Computed values

| formula | case | method | remark | quadrupole coupling C_Q of ¹⁷O [MHz] |
|---|---|---|---|---|
| melt-quenched amorphous InGaZnO₄ (quench rate 270 K/ps) | O atom (bonded to 2 In and 1 Zn; 2.88 Å from the defect) at interstitial H (charge -1; as H on metal; nearest metals Ga at 1.7 Å, In at 2.0 Å, In at 2.7 Å, Ga at 3.1 Å and Ga at 3.1 Å) | HSE06 on r2SCAN geometries | such values missed their lab check; a learned potential made the glass; usually not the lowest form at this charge | 5.99 |